formula & symmetry & method & remark & result \\
\hline
Li3Sb & Immm & PET-OMAD-S (machine-learned potential) & - & shear modulus (VRH average) 22.66 GPa; Young's modulus (Voigt–Reuss–Hill average) 55.22 GPa; Poisson's ratio (Hill) 0.219; v_L (polycrystal) 4.257 km s⁻¹; polycrystalline transverse sound velocity 2.554 km s⁻¹; Debye characteristic temperature from elastic data 326.9 K \\
lithium zinc indium oxide (LiZn2InO4) & I-42m & MACE-MPA-0 (machine-learned potential) & - & shear modulus (VRH average) 33.54 GPa; Young's modulus (Voigt–Reuss–Hill average) 89.45 GPa; elastic modulus C11 108.7 GPa; elastic modulus C12 79.38 GPa; elastic modulus C13 78.13 GPa; elastic modulus C33 117.9 GPa \\
ordered Hg0.5Zn0.5Se0.25S0.75 & C2 & Stillinger-Weber (force field) & - & shear modulus (VRH average) 26.26 GPa; Young's modulus (Voigt–Reuss–Hill average) 70.22 GPa; highest phonon frequency at q = 0 for the cell used in the calculation 435.5 1/cm; formation energy referenced to the I-42d phases of HgZnS2 and HgZnSe2 5.542 meV atom⁻¹; Poisson's ratio (Hill) 0.337; v_L (polycrystal) 4.107 km s⁻¹ \\
calcium hydride (CaH2) & Fm-3m & r2SCAN & - & shear modulus (VRH average) 34.21 GPa; Young's modulus (Voigt–Reuss–Hill average) 82.16 GPa; relative energy vs. the Pnma polymorph 25.78 meV atom⁻¹; Poisson's ratio (Hill) 0.201; v_L (polycrystal) 7.215 km s⁻¹ \\
Al2B4N5Sb & R3 & PET-OMAD-S (machine-learned potential) & - & shear modulus (VRH average) 113.9 GPa; Young's modulus (Voigt–Reuss–Hill average) 282.5 GPa; elastic modulus C11 439.6 GPa; elastic modulus C12 133.3 GPa; elastic modulus C13 75.65 GPa; elastic modulus C33 257.6 GPa \\
Ca-Y-Ir-Rh compound CaYIr3Rh & R3m & PET-OMAD-S (machine-learned potential) & - & shear modulus (VRH average) 73.35 GPa; Young's modulus (Voigt–Reuss–Hill average) 193.1 GPa; highest phonon frequency at q = 0 for the cell used in the calculation 236.8 1/cm; formation energy referenced to the F-43m phases of CaYIr4 and CaYRh4 -1.902 meV atom⁻¹; Poisson's ratio (Hill) 0.316; v_L (polycrystal) 4.603 km s⁻¹ \\
Mg2Pd2Zn & Immm & PET-OMat-S (machine-learned potential) & - & shear modulus (VRH average) 28.03 GPa; Young's modulus (Voigt–Reuss–Hill average) 75.31 GPa; Poisson's ratio (Hill) 0.343; v_L (polycrystal) 4.359 km s⁻¹; polycrystalline transverse sound velocity 2.130 km s⁻¹; Debye characteristic temperature from elastic data 274.0 K \\
V4Pt & R-3m & PET-MAD-S 1.6 (machine-learned potential) & - & shear modulus (VRH average) 66.57 GPa; Young's modulus (Voigt–Reuss–Hill average) 178.9 GPa; elastic modulus C11 285.6 GPa; elastic modulus C12 175.2 GPa; elastic modulus C13 131.4 GPa; elastic modulus C33 275.7 GPa \\
ordered TaNbGe0.5Si0.5 & P4mm & SevenNet-0 (machine-learned potential) & doubtful: the cell is unstable against strain in DFT & shear modulus (VRH average) 38.04 GPa; Young's modulus (Voigt–Reuss–Hill average) 107.4 GPa; elastic modulus C11 213.8 GPa; elastic modulus C12 202.9 GPa; elastic modulus C13 166.1 GPa; elastic modulus C33 346.3 GPa \\
Sr-Ni-In-Sn compound Sr2Ni2In5Sn & C2 & MACE-MPA-0 (machine-learned potential) & - & shear modulus (VRH average) 19.59 GPa; Young's modulus (Voigt–Reuss–Hill average) 51.69 GPa; highest phonon frequency at q = 0 for the cell used in the calculation 205.5 1/cm; formation energy referenced to the I4mm phases of SrNiSn3 and SrNiIn3 -8.086 meV atom⁻¹; Poisson's ratio (Hill) 0.320; v_L (polycrystal) 3.371 km s⁻¹ \\
MgPSe2Br & C2/m & PET-OMat-S (machine-learned potential) & - & shear modulus (VRH average) 9.61 GPa; Young's modulus (Voigt–Reuss–Hill average) 23.34 GPa; Poisson's ratio (Hill) 0.215; v_L (polycrystal) 2.681 km s⁻¹; polycrystalline transverse sound velocity 1.616 km s⁻¹; Debye characteristic temperature from elastic data 178.5 K \\
NbRu2Cu & Fm-3m & PET-MAD-S 1.6 (machine-learned potential) & - & shear modulus (VRH average) 72.68 GPa; Young's modulus (Voigt–Reuss–Hill average) 194.9 GPa; elastic modulus C11 275.9 GPa; elastic modulus C12 168.4 GPa; elastic modulus C44 88.91 GPa; Poisson's ratio (Hill) 0.341 \\
Ti-Cu-Ag compound TiCu2Ag & P4mm & MACE-MPA-0 (machine-learned potential) & - & shear modulus (VRH average) 27.47 GPa; Young's modulus (Voigt–Reuss–Hill average) 75.89 GPa; elastic modulus C11 124.5 GPa; elastic modulus C12 85.83 GPa; elastic modulus C13 106.2 GPa; elastic modulus C33 123.8 GPa \\
Li3BrICl & Cc & PET-OMat-S+D3(BJ) (machine-learned potential) & - & shear modulus (VRH average) 6.85 GPa; Young's modulus (Voigt–Reuss–Hill average) 18.67 GPa; highest phonon frequency at q = 0 for the cell used in the calculation 391.4 1/cm; formation energy referenced to the Imm2 phases of Li3BrI2 and Li3BrCl2 5.838 meV atom⁻¹; Poisson's ratio (Hill) 0.362; v_L (polycrystal) 3.264 km s⁻¹ \\
Ba3GeSn2O9 & P-3m1 & PBEsol & - & shear modulus (VRH average) 101.9 GPa; Young's modulus (Voigt–Reuss–Hill average) 250.8 GPa; elastic modulus C11 295.7 GPa; elastic modulus C12 88.96 GPa; elastic modulus C13 81.97 GPa \\
In5GaP4Sb2 & C222 & PBEsol & - & shear modulus (VRH average) 27.25 GPa; Young's modulus (Voigt–Reuss–Hill average) 70.69 GPa; Poisson's ratio (Hill) 0.297; empirical-model Hv 4.114 GPa; v_L (polycrystal) 4.284 km s⁻¹; polycrystalline transverse sound velocity 2.302 km s⁻¹ \\
ordered Mg2Ta0.5Nb0.5N3 & Cm & PET-MAD-S 1.6 (machine-learned potential) & - & shear modulus (VRH average) 51.39 GPa; Young's modulus (Voigt–Reuss–Hill average) 134.6 GPa; highest phonon frequency at q = 0 for the cell used in the calculation 812.4 1/cm; Poisson's ratio (Hill) 0.310; v_L (polycrystal) 6.260 km s⁻¹; polycrystalline transverse sound velocity 3.287 km s⁻¹ \\
iron aluminum oxide (FeAlO4) & P2_1/c & CHGNet 0.3.0 (machine-learned potential) & not the ground state & shear modulus (VRH average) 52.98 GPa; Young's modulus (Voigt–Reuss–Hill average) 140.3 GPa; Poisson's ratio (Hill) 0.324; v_L (polycrystal) 6.984 km s⁻¹; polycrystalline transverse sound velocity 3.561 km s⁻¹; Debye characteristic temperature from elastic data 556.5 K \\
Pd-Zn-Al compound Pd2ZnAl & P4/mmm & PET-OMat-S (machine-learned potential) & - & shear modulus (VRH average) 28.84 GPa; Young's modulus (Voigt–Reuss–Hill average) 80.95 GPa; elastic modulus C11 152.5 GPa; elastic modulus C12 138.8 GPa; elastic modulus C13 135.4 GPa; elastic modulus C33 141.6 GPa \\
Y-Sc-Pt compound Y3ScPt4 & P4/mmm & PBEsol & - & shear modulus (VRH average) 42.55 GPa; Young's modulus (Voigt–Reuss–Hill average) 115.0 GPa; elastic modulus C11 175.7 GPa; elastic modulus C12 105.2 GPa; elastic modulus C13 100.3 GPa; elastic modulus C33 195.7 GPa \\
ordered Cs0.75K0.25HO & P1 & SevenNet-0 (machine-learned potential) & - & shear modulus (VRH average) 9.86 GPa; Young's modulus (Voigt–Reuss–Hill average) 25.61 GPa; highest phonon frequency at q = 0 for the cell used in the calculation 3477 1/cm; formation energy referenced to the Cmc21 phases of KHO and CsHO 14.09 meV atom⁻¹; Poisson's ratio (Hill) 0.298; v_L (polycrystal) 2.995 km s⁻¹ \\
lanthanum lutetium scandium oxide (La2LuScO6) & P-6m2 & MACE-MPA-0 (machine-learned potential) & - & shear modulus (VRH average) 33.00 GPa; Young's modulus (Voigt–Reuss–Hill average) 89.35 GPa; elastic modulus C11 144.9 GPa; elastic modulus C12 94.75 GPa; elastic modulus C13 44.36 GPa; elastic modulus C33 270.1 GPa \\
Zr-V-Pb compound ZrVPb & I4/mmm & PET-MAD-S 1.6 (machine-learned potential) & - & shear modulus (VRH average) 40.96 GPa; Young's modulus (Voigt–Reuss–Hill average) 108.8 GPa; elastic modulus C11 129.1 GPa; elastic modulus C12 97.52 GPa; elastic modulus C13 77.14 GPa; elastic modulus C33 191.9 GPa \\
In2SiGeO7 & P2_1 & PBEsol & - & shear modulus (VRH average) 54.52 GPa; Young's modulus (Voigt–Reuss–Hill average) 144.2 GPa; highest phonon frequency at q = 0 for the cell used in the calculation 1108 1/cm; Poisson's ratio (Hill) 0.322; v_L (polycrystal) 6.212 km s⁻¹; polycrystalline transverse sound velocity 3.181 km s⁻¹ \\